formula; case; method; remark; C_Q(¹⁷O) [MHz]
underdense amorphous InGaZnO4 of density 5.24 g/cm³; "O atom (bonded to 2 In and 2 Zn; 3.19 Å from the defect) at interstitial H (charge +1; as a hydroxyl; nearest metals In at 2.6 Å, Zn at 2.6 Å, Ga at 2.7 Å, In at 2.8 Å and Zn at 2.8 Å)"; HSE06 on r2SCAN geometries; "such values missed their lab check; a learned potential made the glass"; 2.52
amorphous In-Ga-Zn oxide (In:Ga:Zn = 3:1:2); O atom (bonded to 1 In, 2 Ga and 1 Zn at 1.85 to 2.36 Å), defect-free, quenched sample 6; r2SCAN with semicore states; "such values missed their lab check; a learned potential made the glass"; -2.68
amorphous In-Ga-Zn-O (In:Ga:Zn = 1:1:4); "O atom (bonded to 2 Ga and 1 Zn; 2.97 Å from the defect) at an O vacancy holding one H (charge -1; as H on metal; the missing O was bonded to 2 Ga and 1 Zn; nearest metals Ga at 1.8 Å, Zn at 1.9 Å, Ga at 2.7 Å, Ga at 3.1 Å and Ga at 3.4 Å)"; HSE06 on r2SCAN geometries; "such values missed their lab check; a learned potential made the glass; it may ionize in a larger cell; metals trap two of the electrons, and in HSE06 such forms are almost never as stable as charge +1"; 4.99
amorphous In-Zn mixed oxide with a molar In-to-Zn ratio of 1:5; "O atom (bonded to 1 In and 3 Zn; 3.65 Å from the defect) at an O vacancy (charge 0; the missing O was bonded to 4 Zn; nearest metals Zn at 1.7 Å, Zn at 1.9 Å, Zn at 2.1 Å, Zn at 2.8 Å and Zn at 2.9 Å)"; LAK on r2SCAN geometries; "such values missed their lab check; a learned potential made the glass; it may ionize in a larger cell"; 3.88